First-principles data

crystal; symmetry; case; method; average distance from each atom to its closest neighbor [Å]; geometric slab thickness excluding atomic radii [Å]; shortest interatomic distance [Å]
BaCu; P63/mmc; (10-10) surface, 3.9 Å film; DFT-PBE; 2.759; 2.351; 2.492